crystal	symmetry	system	method	remark	result
Ti2PtNiSi2	R3m	-	LAK	-	volume 15.9 A^3/atom
Lu2ScNbO7	Cm	-	SCAN	doubtful	direction-averaged hole mass mh (harmonic mean) 1.848 m0
NbCoNO	P4/nmm	-	PBEsol	-	electronic density of states near the Fermi level (within about 0.2 eV) 0.415 states/eV per atom
La4NiPdN4	Cmmm	+1.2% biaxial strain in the (001) plane	r2SCAN	-	volume 17.8 A^3/atom
FePd6Sb	P4/mmm	-	r2SCAN	-	electronic density of states near the Fermi level (within about 0.2 eV) 0.530 states/eV per atom; spin polarisation near the Fermi level -45.59 %; maximum local spin moment 3.582 μ_B
BiBr3	P21/c	uniaxial strain ∥ [010]: +1%	PBE0@PBE	-	theoretical lowest direct bandgap 4.114 eV
PdB2SiO6	R-3	-	PET-OMat-S (machine-learned potential)	-	volume 9.1 A^3/atom
GaAl4As5	I-4m2	-	PBEsol	-	longitudinal acoustic velocity (polycrystalline average) 5.589 km/s; vt (polycrystal) 3.163 km/s; Debye temperature from elastic constants 368.8 K
Pd2Si3Ge	Pn-3m	-	r2SCAN	-	D_calc 6.187 g/cm3; mean nearest-neighbor separation 2.526 Å; unit-cell edge length a 5.833 Å; average distance from the Pd site to its 8 nearest neighbors 2.526 Å
LiAg3Cd2Ge2S4Se4	C2	-	PBEsol	-	E_form -0.42 eV per atom
CoPd2PtSe6	R-3	-	HSE06	-	volume 19.4 A^3/atom
Co2AgCuAl6	P3m1	at 12 GPa	PBEsol	-	volume 13.5 A^3/atom